DFT results

compound; space group; method; Sr 4d partial density of states at the Fermi level per eV per Sr atom; Pd 4d partial density of states at the Fermi level per eV per Pd atom; Zn 3d partial density of states at the Fermi level per eV per Zn atom
Sr2MgPd2Zn; Ibam, No. 72; r²SCAN; 0.36; 0.084; 0.003